| Compound | Space group | Theory | Interlayer slip barrier per unit area [meV/Å²] | Interlayer sliding barrier (at the harder gap if there are two) [meV/Å²] |
|---|---|---|---|---|
| monoclinic As<sub>2</sub>TeSe<sub>2</sub> | Cm | r2SCAN+D4 | 3.72 | 3.72 |
| tetragonal PTeO<sub>4</sub>F | P4/n | r2SCAN+D4 | 5.76 | 5.76 |
| YOBr | P4/nmm | r2SCAN+D4 | 5.14 | 5.14 |
| orthorhombic GeNBr | Pca2<sub>1</sub> | r2SCAN+rVV10 | 3.93 | 3.93 |